| formula | symmetry | case | method | closest iridium–selenium distance, charge state 0 [Å] | off-center displacement of Ir (charge state 0) [Å] | closest iridium–selenium distance, charge state -1 [Å] | off-center displacement of Ir (charge state -1) [Å] |
|---|---|---|---|---|---|---|---|
| MgSe4Zn3 | P-43m | Ir-on-Mg substitution, an ordered alloy | DD-RSH-CAM | 2.50 | 0.00 | 2.47 | 0.34 |